Simulation summary

Crystal & System & Theory & Remark & Transition level above valence band (0/-1) [eV] & Pressure coefficient of the transition level's height above the valence band (0/-1) [meV/GPa] & Pressure coefficient of the transition level's depth below the conduction band (0/-1) [meV/GPa] \\
\hline
monoclinic hafnium oxide & O vacancy neighboring Lu incorporated on the Hf sublattice, most favourable atomic arrangement for each defect charge & HSE06 hybrid DFT & its two charges lie on unlike sites or axes; not checked against measurements & 4.52 & 8 & -7 \\